First-principles data

Compound; Symmetry; System; Functional; Remark; Result
LaNiRhSn2; P4/nmm; (100) surface, 6.6 Å film; r2SCAN+rVV10; -; computed band gap Eg 0.0 eV
Mg2Co3Ga; P63/mmc; -; PBEsol; -; "unit cell dimension a 4.869 Å; c 7.842 Å; calculated density 6.087 g/cm3; mean nearest-neighbour (NN) spacing 2.520 Å; separation of the closest pair of atoms 2.345 Å"
Pd5Sn; R32, #155; -; HSE06; doubtful: it includes the strain energy of another functional's geometry; ΔEf -0.5 eV atom⁻¹
Ti6ZnBi; P-6m2, #187; -; HSE06; -; average DOS within approximately ±0.4 eV of the Fermi level 0.691 states/eV per atom
V3CrSe8; R-3m; -; r2SCAN+rVV10; doubtful: the cells may differ in a second way, such as a distortion that only some of them made, so their differences needn't come from the stated change; "average DOS within approximately ±0.4 eV of the Fermi level 0.515 states/eV per atom; spin polarization near the Fermi level 75.06 %; maximum site-projected spin moment 2.793 μ_B"
HfSn2S2Te3Se; P1, #1; -; r2SCAN+D3(BJ); doubtful: it relaxed to a cell whose proportions differ from the given one's by over 8%; ΔEf -0.6 eV atom⁻¹
CaNiSb2(100) surface; P4/nmm, #129; t_film = 4.3 Å; HSE06; -; computed band gap Eg 0.0 eV
Ga2NP; Cm, #8; neutral vacant gallium site (site 1 of 4), relative to the pure elements, supercell of 32 atoms; r2SCAN+D3(BJ); doubtful: it includes the strain energy of another functional's geometry; ΔEf 2.9 eV
Na2BaSiSe4; I-42m; (100) surface, 7.4 Å film; AM05; doubtful: it includes the strain energy of another functional's geometry; specific surface energy 0.3 J/m^2
YbNi2As2; Fmmm; -; HISS; -; average DOS within approximately ±0.4 eV of the Fermi level 0.320 states/eV per atom
TiCr2; Fd-3m, #227; lithium replacing titanium, substituted fraction x = 1/8; r2SCAN+rVV10; -; average DOS within approximately ±0.4 eV of the Fermi level 0.855 states/eV per atom
GdFe2B2; I4/mmm, #139; -; r2SCAN; -; "average DOS within approximately ±0.2 eV of the Fermi level 0.522 states/eV per atom; spin polarization near the Fermi level -39.07 %; maximum site-projected spin moment 7.122 μ_B"